Calculated properties

Calculations on boron replacing carbon (BC) in Si2CO6 (space group C2, no. 5) (25% B) with HSE06+D3(BJ)-ATM yield a computed largest energy gap near the Fermi level of 7.181 eV, a computed ε(lowest unoccupied) − ε(highest occupied) of 0.749 eV, a total spin moment ms of the cell of 1 μB and a highest spin magnetic moment among all atomic sites of 0.229 μB.
With PBE+D3(BJ), we obtain for SnPtS4 (space group P2/m, no. 10) a volume of 20 Å³/atom.
Calculations on Zn4Te3Se (space group P-43m) with DFT-PBE yield a bulk modulus K of 46 GPa.
Calculations on a neutral titanium-on-platinum antisite defect (TiPt) in TiPtSi (space group Pnma, no. 62) (24-atom cell, from the pure elements) with MACE-MPA-0+D3(BJ) (machine-learned potential) yield an energy of formation of 1.1 eV.
Calculations on fluorine replacing oxygen (FO) (6-fold site) in Ba2CaMoO6 (space group I4/m, no. 87) (16.7% F) with DFT (LDA) yield a total spin moment ms of the cell of 0.954 μB and a highest spin magnetic moment among all atomic sites of 0.665 μB.
With DFT-PBEsol, we obtain for a sheet of SnPS3 (space group R-3) (1 layer) a computed direct band gap of 1.817 eV.
With DFT-PBE, we obtain for the (11-20) surface plane of HfNbN2 (space group P-6m2, no. 187) (9.1 Å film) a surface formation energy of 2.3 J m-2.
With DFT-r2SCAN, we obtain for In5GaSbAs5 (space group Cm, no. 8) a volume of 29 Å³/atom.